First-principles data

Crystal  System  Method  Remark  O 1s binding energy shift without final-state effects, relative to the O average in the defect-free film [eV]  Defect-induced initial-state shift in the O 1s binding energy of the same atom [eV]
amorphous oxide of In and Ga in the atomic ratio 3:1  O atom (neighbours Ga at 1.86 Å (which has 5 O), In at 2.19 Å (6 O), In at 2.23 Å (4 O), In at 2.24 Å (6 O); 3.26 Å from the defect) at an O vacancy holding one H (charge -1; as H on metal; the missing O was bonded to 4 In; nearest metals In at 2.0 Å, In at 2.3 Å, In at 2.3 Å, In at 2.3 Å and In at 3.6 Å)  r2SCAN meta-GGA  not checked against measurements; a learned potential made the glass; it may ionize in a larger cell; metals trap two of the electrons, and in HSE06 such forms are almost never as stable as charge +1; without the cell's charged background, about 0.2 eV higher per unit of positive charge; with the core hole its sign may differ  -0.51  -0.94